## Mo1 O8 V2 (Cmm2), under biaxial strain of +2% in the (010) plane, other dimensions fixed
evGW0@PBEsol results
theoretical band gap: 2.5 eV

## In1 Ni1 Y1 (C2/m)
PBEsol results
density of states within about 0.2 eV of the Fermi level: 0.634 states/eV per atom
energy relative to the P-62m structure: 33.85 meV/atom